First-principles data

r2SCAN+rVV10 gives SnGeSe2 (Cm) a formation enthalpy of -0.22 eV/atom.
TPSS gives Ag7AuSn2Sb2 (Fmm2) (remark: doubtful: it includes the strain energy of another functional's geometry) a formation enthalpy of 0.00 eV/atom.
GGA-PBEsol predicts that CaCu2SiAs (I4mm) has a formation enthalpy of -0.51 eV/atom.
MACE-MPA-0 (machine-learned potential) gives CaSnSb2O8 (Cmmm) a formation enthalpy of -1.91 eV/atom.
r2SCAN+SOC gives GaAl3N2Sb2 (P3m1) a formation enthalpy of -0.28 eV/atom.
rVV10 predicts that Sc2InGaS6 (Pm) has a formation enthalpy of -1.34 eV/atom.
optB86b-vdW gives ScPdAg4 (F-43m) a formation enthalpy of -0.11 eV/atom.
r²SCAN gives SrPb2Br5Cl (Cm) a formation enthalpy of -1.67 eV/atom.